DFT results

## Ag-Sn compound Ag2Sn [#139]
DFT-HSE06 results
remark: doubtful: it includes the strain energy of another functional's geometry
formation energy: 0.03 eV/atom

## Ba3MoO6 (barium molybdenum oxide) [#148]
DFT-r2SCAN results
formation energy: -2.80 eV/atom

## BiSb5Se6Te3 [#8]
DFT (LDA) results
remark: doubtful: it includes the strain energy of another functional's geometry
formation energy: -0.19 eV/atom

## Zr-V-Ni-Ga compound ZrV3Ni8Ga4 [#221]
DFT-r2SCAN results
formation energy: -0.37 eV/atom

## BeHg4Se5 [I-4]
DFT-PBEsol results
formation energy: -0.31 eV/atom

## PbSnZnRh4Fe [#119]
DFT-HSE06 results
remark: doubtful: it includes the strain energy of another functional's geometry
formation energy: -0.49 eV/atom

## Zr-Au-Ag compound Zr4AuAg [#123]
SG4 results
remark: doubtful: it includes the strain energy of another functional's geometry
formation energy: -0.27 eV/atom

## Sr2CaRuO6 (strontium calcium ruthenium oxide) [#225]
r²SCAN+D3(BJ) results
remark: not the ground state
formation energy: -2.41 eV/atom

## Ni2Pd2Pt6CoMn [#6]
DFT-PBEsol results
formation energy: -0.10 eV/atom

## Ti-Cu-Al compound Ti3Cu6Al [#38]
GAM results
remark: doubtful: it includes the strain energy of another functional's geometry
formation energy: -0.02 eV/atom

## Cu2AgInTiSe4 [P-42m]
DFT (LDA) results
formation energy: -0.34 eV/atom

## TeO2 [Fdd2]
DFT-HSE06 results
formation energy: -0.92 eV/atom
experiment: TeO2 (P41212): formation enthalpy -77.58 kcal/mol, or -1.121 eV/atom (291 K)

## Al5P3AsSb [#160]
MACE-MPA-0 (machine-learned potential) results
formation energy: -0.46 eV/atom

## Sr-La-Ag-Zn compound SrLa3Ag2Zn2 [#8]
PET-MAD-S 1.6 (machine-learned potential) results
formation energy: -0.28 eV/atom

## W-Ni-Ir-Co compound W2NiIr3Co2 [#6]
AM05 results
remark: doubtful: it includes the strain energy of another functional's geometry
formation energy: -0.21 eV/atom

## Zr3Ir2AuAl3 [P-62m]
vdW-DF-cx results
remark: doubtful: it includes the strain energy of another functional's geometry
formation energy: -0.82 eV/atom